Calculated properties

RbPrSe$_{4}$ in P4/nbm
functional: r²SCAN+rVV10
remark: with most of the surface rearranged
elongation of the equilibrium crystal shape: 1
flatness of the Wulff polyhedron: 1.28
surface area fraction of the dominant form on the equilibrium crystal shape: 29 %
⟨γ⟩_Wulff: 0.53 J/m2
formation energy of a 5-nanometer particle: -1.257 eV atom⁻¹
sphericity Ψ of the equilibrium particle shape: 0.96

NbNiSe$_{2}$(0 1 0) in Pmna, NSP calculation
functional: r²SCAN+rVV10
work function Φ: 5.0 eV

InAl4N5 in P21
functional: DFT-r2SCAN
magnetization M: 0.0 μ_B/atom

Cd$_{2}$Sn$_{7}$Te$_{10}$ in R3m
functional: DFT-r2SCAN
cell volume per atom: 34 Å³/atom

Rb$_{2}$KHgInTeS$_{3}$ in P2$_{1}$/c
functional: DFT-HSE06
calculated electronic band gap: 2.4 eV

Mo$_{3}$P (trimolybdenum phosphide) in I-42m
functional: r²SCAN+rVV10
D$_{calc}$: 9.21 g/cm^3
decomposition energy (negative if stable): -8 meV per atom
E$_{coh}$: 5.76 eV atom⁻¹
density of states at the Fermi level: 0.70 per eV per atom
experiment: density 9.07 g/cm³ (α-V3S type, 298 K)

HfTiZn3Ga2Ge in Pmmm
functional: DFT-r2SCAN
rigidity modulus: 69 GPa
Young's modulus: 173 GPa

HfGe$_{2}$F$_{8}$ in C2/m
functional: r²SCAN+rVV10
D$_{calc}$: 4.80 g/cm^3
decomposition energy (negative if stable): 76 meV per atom
E$_{coh}$: 5.00 eV atom⁻¹

Mg$_{31}$PoTe$_{24}$S$_{8}$ in Cm
functional: HSEsol
cell volume per atom: 30 Å³/atom

V2W8Mo2O35 in P-1
functional: r²SCAN+rVV10
cell volume per atom: 13 Å³/atom

PbBi$_{2}$V$_{2}$MoO$_{12}$(1 1 1) in P-4
functional: DFT-r2SCAN
γ$_{surf}$: 0.3 J/m2

Ru$_{11}$TcO$_{47}$Br in P1
functional: DFT-HSE06
calculated electronic band gap: 2.9 eV

CuGa2O2(PO4) in C2/c
functional: an optimally tuned hybrid (PBE-based)
tuned percentage of short-range HF exchange: 32.9 %
spread of the Wannier function used for tuning: 0.61 Å²

MnCu$_{3}$As$_{2}$(0 0 1) in P4/nmm
functional: DFT-r2SCAN
γ$_{surf}$: 0.6 J/m2

WTcIr2 in P4/mmm
functional: DFT-r2SCAN
formation energy from the elements: -0.3 eV atom⁻¹

As$_{9}$S$_{7}$ in P1
functional: DFT-HSE06
calculated electronic band gap: 2.2 eV

geversite (platinum diantimonide), (2 1 1) surface
functional: r²SCAN+rVV10
work function Φ: 4.8 eV

BaCd$_{2}$As$_{2}$ in I4/mmm
functional: r²SCAN+rVV10
magnetization M: 0.0 μ_B/atom

CsKAgNbS$_{4}$ in C2/c
functional: r²SCAN+rVV10
conduction-band density of states effective mass: 4.99 m₀
DOS effective mass m$_{d}$* for holes: 4.37 m₀
smallest splitting between the lowest and next conduction bands near the conduction band minimum: 0.01 eV
minimum directional electron effective mass: 2.15 m₀
heaviest principal electron mass: 28.16 m₀
abs(E$_{c}$↑ − E$_{c}$↓): 0.00 eV

Ga$_{2}$GeTe$_{2}$ in P-3m1
functional: DFT-HSE06
calculated lowest direct bandgap: 0.82 eV
calculated electronic band gap E$_{g}$ with SOC included: 0.72 eV

Sn$_{2}$SiSe$_{4}$(0 1 0) in P2$_{1}$2$_{1}$2$_{1}$
functional: r²SCAN+rVV10
γ$_{surf}$: 0.2 J/m2

HfSnO$_{4}$ in Pmma
functional: DFT-r2SCAN
cell volume per atom: 12 Å³/atom

(SF$_{6}$)(F$_{2}$) in C2/c, (0 0 1) surface
functional: DFT-r2SCAN
ionization potential (IP): 9.7 eV

orthorhombic lanthanum cuprate
functional: DFT-r2SCAN
calculated lowest direct bandgap: 0.99 eV